crystal & space group & case & functional & result \\
\hline
ScInCu2O4 & No. 12 & - & PET-OMAD-S (machine-learned potential) & incompressibility 138 GPa \\
NiAuY & No. 74 & cell parameters taken from YPtNi & SG4 & near-Fermi-level density of states (DOS, window half-width ≈ 0.2 eV) 0.584 states/eV per atom \\
Rh3CaSiGe & No. 187 & - & r2SCAN & density 7.499 g/cc; nearest-neighbor distance averaged over all atoms 2.559 Å; length of lattice vector a 5.636 Å; cell length c 3.619 Å; mean bond length between the Si site and its 6 nearest neighbours 2.411 Å \\
InTaZr2 & No. 123 & - & PBEsol & elastic tensor component C13 98.92 GPa; elastic tensor component C33 136.9 GPa; elastic tensor component C44 70.40 GPa; unscreened plasma energy averaged over polarisation directions 4.350 eV; in-plane Drude plasma frequency 4.926 eV; Drude plasma energy ħω_p along the c axis 2.867 eV \\